First-principles data

Within DFT (r2SCAN), ScSbO$_3$ [No. 62] is found to have a net spin moment of 0.0 μB per atom. Tl2SrSb4Si4O20 [P-31m] (temperature: 300) was studied in Boltzmann equation in r²SCAN+rVV10, where its isotropic average of the lattice thermal conductivity tensor at 300 K (Boltzmann transport, r2SCAN meta-GGA) equals 7.98 W/mK, its worst-direction phonon thermal conductivity k$_{ph}$ at 300 K (Boltzmann transport, r2SCAN) equals 0.50 W/mK, its lattice thermal conductivity anisotropy ratio κ$_{max}$/κ$_{min}$ at 300 K (BTE, r2SCAN) equals 23.41, its mean fractional phonon linewidth at T = 300 K from r²SCAN Boltzmann transport calculations equals 1.20 % and its fractional contribution of intermode tunnelling to κ$_{ph}$ at T = 300 K from the phonon Boltzmann equation in r2SCAN equals 4.00 %. Within Boltzmann equation in r²SCAN, pretulite (scandium phosphate) (temperature: 300) is found to have an isotropic average of the lattice thermal conductivity tensor at 300 K (Boltzmann transport, r2SCAN meta-GGA) of 16.89 W/mK, a lattice thermal conductivity along the least conductive direction at 300 K (r2SCAN) of 14.3 W/mK, a lattice thermal conductivity anisotropy ratio κ$_{max}$/κ$_{min}$ at 300 K (BTE, r2SCAN) of 1.54, a mean fractional phonon linewidth at T = 300 K from r²SCAN Boltzmann transport calculations of 1.10 % and a fractional contribution of intermode tunnelling to κ$_{ph}$ at T = 300 K from the phonon Boltzmann equation in r2SCAN of 3.82 %. SrSb$_2$Te$_8$Se$_2$ [No. 20] was studied in DFT (r2SCAN), where its bulk modulus B equals 16 GPa. PtSnSb$_2$ [No. 71] was studied in r²SCAN+rVV10, where its bulk modulus B equals 91 GPa. Within Boltzmann equation in PET-MAD, on a structure that the potential relaxed and DFT didn't, CdZnSe$_2$ [No. 122] (temperature: 300, grain: 50) is found to have a coherence (tunnelling) conductivity normalised to total κ$_L$ at 300 K (BTE, MLIP force constants) of 2.21 %, a 4ph share of the total scattering rate of heat-carrying phonons at 300 K (phonon BTE with an ML potential) of 15.3 %, a MLIP-BTE mean free path Λ$_{50}$ at 50% thermal conductivity accumulation at 300 K of 136.3 nm, an aa component of the lattice thermal conductivity tensor at 300 K (phonon Boltzmann equation, ML interatomic potential) of 6.25 W/mK, a lattice contribution to the thermal conductivity along b at 300 K (Boltzmann transport, ML interatomic potential) of 6.25 W/mK and a lattice thermal conductivity along [001] at 300 K obtained by solving the BTE with MLIP force constants of 5.59 W/mK. Within DFT (r2SCAN), KNaMgBr$_2$Cl$_2$ [No. 62] is found to have a net spin moment of 0.0 μB per atom. When SiTe2 (phase not stated) is measured, the density is 4.39 g/cm³. silicon ditelluride [No. 164] was studied in vdW-DF-cx, where its density ρ equals 5.85 g/cm^3, its E$_{hull}$ (compound itself excluded from the hull) equals 44 meV per atom and its DOS at the Fermi level equals 0.55 per eV per atom. Within r²SCAN+rVV10, Mg2PtAuSnSb [R3m] is found to have a polarised reflectance contrast ΔR at 633 nm of 7 points and an a* − b* of 42. Experiment gives CuFeO2 (R-3m) a band gap of 1.5 eV (p-type). delafossite CuFeO2 [R-3m] was studied in r²SCAN+U, where its calculated bandgap energy equals 1.3 eV. Within DFT (r2SCAN), BeGaBO$_4$ [No. 146] is found to have a Debye average elastic wave velocity (v$_m$) of 5.37 km/s, a fastest elastic wave speed in any crystal direction of 10.14 km/s, a slowest speed of sound in any crystal direction of 4.51 km/s, a characteristic acoustic impedance of the polycrystalline material of 36.8 MRayl and a κ$_{min}$ (Cahill, 300 K) of 1.64 W/mK. Within r²SCAN+rVV10, indium monoselenide [No. 62] is found to have a net spin moment of 0.0 μB per atom. Within phonons alone in PBEsol, with the spins held in order, at 300 K, MnPd$_8$ [No. 139] is found to have a ρ$_{ph}$(300 K) of 9.02 μΩ-cm and an electronic mean free path ℓ (300 K, phonon scattering only) of 12.6 nm. The (01$\bar{1}$2) surface plane of SnTe$_4$ [No. 166] was studied in r²SCAN+rVV10, where its surface energy σ equals 0.3 J/m2. Sc$_2$WO$_6$ [No. 136] was studied in DFT (r2SCAN), where its heat of formation equals -3.2 eV/atom. Within linear response in r²SCAN, Zn4GaAl7 [P3m1] is found to have a λ of 0.53.